When Y6In2N [Fm-3m] is calculated with r2SCAN+D3(BJ)-ATM, the electronic DOS in a window of about ±0.2 eV centered on the Fermi energy is 0.800 states/eV per atom.
When Bi2In3Ca(110) surface [C2/c, #15] (t_film = 11.2 Å) is calculated with r2SCAN, the electronic DOS in a window of about ±0.2 eV centered on the Fermi energy is 0.240 states/eV per atom.
When MnCr2(10-11) surface [P-3m1, #164] (t_film = 9.9 Å) is calculated with HISS, the electronic DOS in a window of about ±0.2 eV centered on the Fermi energy is 0.699 states/eV per atom.
We ran PBEsol on Al5NiPtBa(100) surface [Imm2, #44] (t_film = 10.3 Å) and found that its electronic DOS in a window of about ±0.2 eV centered on the Fermi energy is 0.585 states/eV per atom.
We ran BEEF-vdW on ZnNiCoGe(110) surface [F-43m, #216] (t_film = 6.0 Å) (remark: doubtful) and found that its electronic DOS in a window of about ±0.2 eV centered on the Fermi energy is 0.690 states/eV per atom.
We ran PBEsol on a (110)-oriented film of AgAuSc (about 7 Å thick, with cadmium in place of the outermost silver) and found that its electronic DOS in a window of about ±0.2 eV centered on the Fermi energy is 0.518 states/eV per atom.
We ran LDA on SnPd2Pt2(110) surface [C2/m, #12] (t_film = 10.2 Å) and found that its electronic DOS in a window of about ±0.2 eV centered on the Fermi energy is 0.840 states/eV per atom.
When USbSe(100) surface [P4/nmm, #129] (t_film = 6.1 Å) is calculated with PBEsol, the electronic DOS in a window of about ±0.2 eV centered on the Fermi energy is 2.098 states/eV per atom and the DOS spin polarization near E_F is 97.55 %.
We ran HISS on Ga6Ir4Y(001) surface [I-42m, #121] (t_film = 4.6 Å) and found that its electronic DOS in a window of about ±0.2 eV centered on the Fermi energy is 0.513 states/eV per atom.
When Y5RuIr4 [P4/mmm] is calculated with r2SCAN (remark: doubtful), the electronic DOS in a window of about ±0.2 eV centered on the Fermi energy is 0.477 states/eV per atom.
When GaFeMnV(110) surface [F-43m, #216] (t_film = 6.0 Å) is calculated with r2SCAN (remark: doubtful), the electronic DOS in a window of about ±0.2 eV centered on the Fermi energy is 0.515 states/eV per atom, the DOS spin polarization near E_F is -25.49 % and the maximum local spin moment is 3.939 Bohr magnetons.
When Ir2LaGeSi(100) surface [I4mm, #107] (t_film = 12.4 Å) is calculated with HISS, the electronic DOS in a window of about ±0.2 eV centered on the Fermi energy is 0.240 states/eV per atom.
We ran rVV10+SOC on GeTiTe3 [R-3, #148] and found that its electronic DOS in a window of about ±0.2 eV centered on the Fermi energy is 0.668 states/eV per atom, its maximum local spin moment is 0.191 Bohr magnetons and its maximum absolute site-resolved orbital moment m_orb is 0.009 Bohr magnetons.
We ran HSE06 on Sn5AuP4(100) surface [I4/mmm, #139] (t_film = 7.8 Å) and found that its electronic DOS in a window of about ±0.2 eV centered on the Fermi energy is 0.300 states/eV per atom.
When Pd4Cr(110) surface [I4/m, #87] (t_film = 8.6 Å) is calculated with r2SCAN (remark: not the ground state), the electronic DOS in a window of about ±0.2 eV centered on the Fermi energy is 1.021 states/eV per atom, the DOS spin polarization near E_F is 65.85 % and the maximum local spin moment is 3.444 Bohr magnetons.
We ran r2SCAN+D3(BJ) on a 2D sheet of Nb2PtSe6 [C2/m, #12] (1-layer) and found that its electronic DOS in a window of about ±0.2 eV centered on the Fermi energy is 0.182 states/eV per atom.
We ran LDA on the (11-20) surface of BaSrZnAl [R3m] (6.7 Å film) and found that its electronic DOS in a window of about ±0.2 eV centered on the Fermi energy is 1.207 states/eV per atom.
When a (001) film of Fe3Co4 (about 10 Å thick ({100} on the underlying cubic axes)) is calculated with HISS, the electronic DOS in a window of about ±0.2 eV centered on the Fermi energy is 0.315 states/eV per atom, the DOS spin polarization near E_F is -34.69 % and the maximum local spin moment is 3.248 Bohr magnetons.
We ran r2SCAN+rVV10 on TaZr2SiC4(11-20) surface [P3m1, #156] (t_film = 8.5 Å) and found that its electronic DOS in a window of about ±0.2 eV centered on the Fermi energy is 0.259 states/eV per atom.
We ran PBEsol on the (10-11) surface of Li2BaCd2Ge2 [R-3m] (7.8 Å film) and found that its electronic DOS in a window of about ±0.2 eV centered on the Fermi energy is 0.226 states/eV per atom.
We ran LDA on In2SbSe(110) surface [P4/mmm, #123] (t_film = 8.9 Å) (remark: doubtful) and found that its electronic DOS in a window of about ±0.2 eV centered on the Fermi energy is 0.270 states/eV per atom.
We ran r2SCAN on Rh3IrMg4 [R-3m, #166] and found that its electronic DOS in a window of about ±0.2 eV centered on the Fermi energy is 0.592 states/eV per atom.
We ran HSE06 on Cr8Mo(101) surface [I4/mmm, #139] (t_film = 10.8 Å) and found that its electronic DOS in a window of about ±0.2 eV centered on the Fermi energy is 0.514 states/eV per atom.
We ran PBEsol on a (110)-oriented film of BiPdGd (about 12 Å thick, with lanthanum in place of the outermost gadolinium) and found that its electronic DOS in a window of about ±0.2 eV centered on the Fermi energy is 0.162 states/eV per atom, its DOS spin polarization near E_F is 3.19 % and its maximum local spin moment is 6.945 Bohr magnetons.
When In3Pd2Mg2(100) surface [C2/m, #12] (t_film = 4.6 Å) is calculated with r2SCAN+SOC (remark: doubtful), the electronic DOS in a window of about ±0.2 eV centered on the Fermi energy is 0.512 states/eV per atom.
We ran MGGAC on the (001) surface of Ra2AuO3 [Immm] (6.7 Å film) and found that its electronic DOS in a window of about ±0.2 eV centered on the Fermi energy is 0.071 states/eV per atom.
When a (100)-oriented film of AlNiRhY2 (slab thickness of about 8 Å, surface indexed in the ordered cell) is calculated with BEEF-vdW, the electronic DOS in a window of about ±0.2 eV centered on the Fermi energy is 0.882 states/eV per atom.
We ran r2SCAN+D3(BJ) on simple cubic Po(311) surface (t_film = 6.0 Å) and found that its electronic DOS in a window of about ±0.2 eV centered on the Fermi energy is 0.311 states/eV per atom.
When Co2NbB2(010) surface [Cmc21, #36] (t_film = 9.5 Å) is calculated with PBEsol, the electronic DOS in a window of about ±0.2 eV centered on the Fermi energy is 0.750 states/eV per atom.
When PtIrSc2 [P4/mmm, #123] is calculated with HISS (remark: doubtful), the electronic DOS in a window of about ±0.2 eV centered on the Fermi energy is 0.287 states/eV per atom.
When Ga3V(100) surface [I4/mmm, #139] (t_film = 3.7 Å) is calculated with WC, the electronic DOS in a window of about ±0.2 eV centered on the Fermi energy is 0.939 states/eV per atom and the maximum local spin moment is 1.971 Bohr magnetons.
We ran mBEEF on SnRh2Y3(101) surface [P4/mmm, #123] (t_film = 9.7 Å) and found that its electronic DOS in a window of about ±0.2 eV centered on the Fermi energy is 0.567 states/eV per atom.